Q: What does PW91 give for α-diplatinum silicide (+3% (001) biaxial strain)?
A: The density of states within about 0.2 eV of the Fermi level is 0.472 states/eV per atom and the mean Fermi velocity is 5.975 10⁵ m/s.

Task: estimate the GGA-PBE result for CrB-type niobium monoboride (+1% strain applied along the [010] axis).
Answer: density of states within about 0.2 eV of the Fermi level 0.244 states/eV per atom, mean Fermi velocity 5.873 10⁵ m/s, energy relative to the unstrained cell 1.582 meV/atom and uniaxial stress, positive in tension 4.306 GPa

Task: estimate the GGA-PBE result for Al2CuRu (P4/mmm).
Answer: density of states within about 0.2 eV of the Fermi level 0.310 states/eV per atom and mean Fermi velocity 6.470 10⁵ m/s

Q: What does GGA-PBE give for AlTi2C MAX phase (P6_3/mmc) (+2% biaxial (0001) strain at constant perpendicular cell length)?
A: The density of states within about 0.2 eV of the Fermi level is 0.332 states/eV per atom.

Q: What does GGA-PBE give for Pb2CaP2 (P-3m1) (at the lattice parameters of CaCd2P2)?
A: The density of states within about 0.2 eV of the Fermi level is 0.301 states/eV per atom.

Q: What does GGA-PBE give for Ta3Ni (Pm-3m)?
A: The density of states within about 0.2 eV of the Fermi level is 1.176 states/eV per atom and the mean Fermi velocity is 3.519 10⁵ m/s.

Task: estimate the GGA-PBE result for Ca3NTl (Pm-3m).
Answer: density of states within about 0.2 eV of the Fermi level 0.653 states/eV per atom

Task: estimate the SCAN result for Ir3Zr (Pm-3m) (at the lattice parameters of TaIr3).
Answer: density of states within about 0.2 eV of the Fermi level 0.576 states/eV per atom and mean Fermi velocity 5.846 10⁵ m/s